BEEF-vdW gives Mg2Hg2SSe3 in No. 160 a volume of 28.4 Å³/atom. vdW-DF-C09 predicts that the Ba-Pd-Ga compound Ba2PdGa3 in No. 69 has a theoretical band gap of 0.00 eV. DD-RSH-CAM+SOC gives PbZn2O3 in Immm (at 2.5 GPa) a theoretical band gap of 3.00 eV. r2SCAN+D3(BJ) gives the silver gold chloride AgAuCl4 in No. 12 (+3% uniaxial strain along [001]) a ΔE vs. the undeformed cell of 1.744 meV/atom and a σ_uniaxial (tensile > 0) of 0.812 GPa. SG4 predicts that UWN4 in P4/mmm (+1.5% biaxial strain in the (001) plane, other dimensions held) has a density of states within about 0.2 eV of the Fermi energy of 0.420 states/eV per atom, a ΔE vs. the undeformed cell of 10.85 meV/atom and a mean in-plane stress σ∥ (positive = tensile) of 10.72 GPa. DFT (LDA) predicts that TiMo3W2PtIr in No. 6 has a density of states within about 0.2 eV of the Fermi energy of 0.976 states/eV per atom. PET-OMat-S (machine-learned potential) predicts that monoclinic Pt3Si (-3% biaxial strain in the (100) plane) has a ΔE vs. the undeformed cell of 20.95 meV/atom and a mean in-plane stress σ∥ (positive = tensile) of -6.818 GPa. B1WC gives C8H12P4 in No. 2 (at 1.5 GPa) a theoretical band gap of 2.89 eV. SCAN+rVV10 gives the hafnium nickel bismuth antimonide Hf4Ni4BiSb3 in No. 11 (remark: doubtful: it includes the strain energy of another functional's geometry) a ΔE relative to the Fmm2 configuration of -0.108 meV/atom. BEEF-vdW gives cubic Laves phase UAl2 (+2.4% uniaxial strain along [001]) a volume of 19.7 Å³/atom. DFT (PBEsol) gives the titanium indium telluride Ti2InTe4 in No. 10 (on the lattice of Zr2InTe4) a density of states within about 0.2 eV of the Fermi energy of 0.753 states/eV per atom, a polycrystalline shear modulus in the Voigt-Reuss-Hill approximation of 15.05 GPa, a Young's modulus (Voigt–Reuss–Hill average) of 36.26 GPa, an isotropic Poisson ratio (VRH) of 0.205, a speed of sound (longitudinal, polycrystalline) of 2.744 km s⁻¹ and a polycrystalline shear wave velocity of 1.671 km s⁻¹. PET-MAD-S 1.6+D3(BJ) (machine-learned potential) gives Sn3ZrS4Se4 in No. 10 a B0 of 35 GPa.